## SrCa2Cu in P4mm, on the lattice of SrCa2Au
DFT-LDA results
electronic density of states near the Fermi level (within about 0.2 eV): 0.931 states/eV per atom
average band velocity magnitude at E_F: 3.193 10⁵ m/s

## Au3Ag2 in I4/mmm
DFT-LDA results
remark: doubtful
electronic density of states near the Fermi level (within about 0.2 eV): 0.239 states/eV per atom

## SrRh2B2N in I4/mmm, at 2.5 GPa
LAK results
electronic density of states near the Fermi level (within about 0.2 eV): 0.224 states/eV per atom

## Fe2Pt3Co in C2/m
PBEsol+SOC results
electronic density of states near the Fermi level (within about 0.2 eV): 0.866 states/eV per atom
maximum local spin moment: 3.026 μ_B
magnitude of the largest atomic orbital magnetic moment: 0.077 μ_B

## TaZnSi2 in P4/mmm
rev-vdW-DF2 results
electronic density of states near the Fermi level (within about 0.2 eV): 0.644 states/eV per atom

## Ta3Cu2 in I4/mmm, at 4 GPa
DFT (r2SCAN) results
electronic density of states near the Fermi level (within about 0.2 eV): 0.523 states/eV per atom

## MgCu4Te2Se3 in P1
DFT (PBEsol) results
electronic density of states near the Fermi level (within about 0.2 eV): 0.667 states/eV per atom

## C40 VSi2 in P6222, +1.5% shear strain between [11-20] and [1-100]
DFT (PBEsol) results
electronic density of states near the Fermi level (within about 0.2 eV): 0.587 states/eV per atom
strain-induced change in total energy: 1.467 meV per atom
τ_shear: 2.513 GPa

## TiF in R-3m
DFT (r2SCAN) results
remark: doubtful: the average over energy may be far from the value at the Fermi level itself, and can even change the other way
electronic density of states near the Fermi level (within about 0.2 eV): 0.326 states/eV per atom
average band velocity magnitude at E_F: 1.579 10⁵ m/s

## ZrTe2 in P63mc, on the lattice of TiTe2
DFT-LDA results
electronic density of states near the Fermi level (within about 0.2 eV): 0.448 states/eV per atom

## SrPt2Zn3 in P6/mmm, +3.38% shear strain between [11-20] and [1-100]
DFT (r2SCAN) results
electronic density of states near the Fermi level (within about 0.2 eV): 0.333 states/eV per atom
strain-induced change in total energy: 2.745 meV per atom
τ_shear: 1.387 GPa

## CaYIr4 in F-43m, +2% biaxial strain in the (001) plane
OFR2 results
electronic density of states near the Fermi level (within about 0.2 eV): 0.888 states/eV per atom
strain-induced change in total energy: 10.65 meV per atom
average of the two in-plane principal stresses (tension taken as positive): 4.929 GPa

## Ba2N2Br in C2/c
DFT (PBEsol) results
electronic density of states near the Fermi level (within about 0.2 eV): 0.448 states/eV per atom

## K2BiRuO6 in Fm-3m
DFT (PBEsol) results
electronic density of states near the Fermi level (within about 0.2 eV): 0.543 states/eV per atom
spin polarization near the Fermi level: 64.69 %
maximum local spin moment: 0.607 μ_B

## TiAl3-type TaNi3, -1.2% biaxial strain in the (001) plane
WC results
electronic density of states near the Fermi level (within about 0.2 eV): 0.366 states/eV per atom
average band velocity magnitude at E_F: 4.441 10⁵ m/s

## SrCu2Ga in C2/m
WC results
electronic density of states near the Fermi level (within about 0.2 eV): 0.476 states/eV per atom
average band velocity magnitude at E_F: 6.265 10⁵ m/s

## MoS2 in R-3m, on the lattice of HfS2
r2SCAN+rVV10 results
electronic density of states near the Fermi level (within about 0.2 eV): 0.716 states/eV per atom
average band velocity magnitude at E_F: 2.093 10⁵ m/s
spin polarization near the Fermi level: 99.96 %
maximum local spin moment: 1.718 μ_B

## Ti2Se in P63/mmc, on the lattice of Ti2S
r2SCAN+SOC results
electronic density of states near the Fermi level (within about 0.2 eV): 0.555 states/eV per atom

## Sc2Ir3Ga in R-3m
HISS results
electronic density of states near the Fermi level (within about 0.2 eV): 0.463 states/eV per atom

## NbPd2 in Immm, at 2 GPa
r2SCAN+SOC results
electronic density of states near the Fermi level (within about 0.2 eV): 0.586 states/eV per atom
average band velocity magnitude at E_F: 5.723 10⁵ m/s

## BaSrIrGa in R3m
r2SCAN+rVV10 results
electronic density of states near the Fermi level (within about 0.2 eV): 0.753 states/eV per atom
average band velocity magnitude at E_F: 2.648 10⁵ m/s

## CaRu2Al3 in P4/mmm
HISS results
electronic density of states near the Fermi level (within about 0.2 eV): 0.339 states/eV per atom

## TiPtS3Te in P3m1
r2SCAN-L results
electronic density of states near the Fermi level (within about 0.2 eV): 0.249 states/eV per atom

## Nb2TiSiC4 in P3m1, +4.5% shear strain between [1-100] and [0001]
LDA+SOC results
electronic density of states near the Fermi level (within about 0.2 eV): 0.476 states/eV per atom

## YN2 in C2/c, on the lattice of LaN2
HISS+SOC results
electronic density of states near the Fermi level (within about 0.2 eV): 0.214 states/eV per atom

## MoFe5 in C2/m
DFT (PBEsol) results
electronic density of states near the Fermi level (within about 0.2 eV): 0.783 states/eV per atom
spin polarization near the Fermi level: 14.98 %
polycrystalline shear modulus in the Voigt-Reuss-Hill approximation: 95.54 GPa
Young's modulus (Voigt–Reuss–Hill average): 251.1 GPa
maximum local spin moment: 2.285 μ_B
Poisson's ratio (Voigt–Reuss–Hill average): 0.314

## TiPtSe4 in P-3m1
r2SCAN+D3(BJ)-ATM results
electronic density of states near the Fermi level (within about 0.2 eV): 0.211 states/eV per atom

## GeSe in Cmcm
hybrid DFT (HSE06) results
electronic density of states near the Fermi level (within about 0.2 eV): 0.033 states/eV per atom

## LaCu2Ga3 in P6/mmm
LAK results
electronic density of states near the Fermi level (within about 0.2 eV): 0.280 states/eV per atom

## TiCr2Mn in F-43m
DFT (r2SCAN) results
electronic density of states near the Fermi level (within about 0.2 eV): 0.692 states/eV per atom
average band velocity magnitude at E_F: 3.990 10⁵ m/s

## ordered Mg0.875Zn0.125 in Fm-3m
DFT (PBEsol) results
remark: doubtful: the k-mesh, or the interpolation on it, may be too coarse
electronic density of states near the Fermi level (within about 0.2 eV): 0.458 states/eV per atom

## Pt2AgCu3 in P4/mmm
PBEsol+SOC results
electronic density of states near the Fermi level (within about 0.2 eV): 0.537 states/eV per atom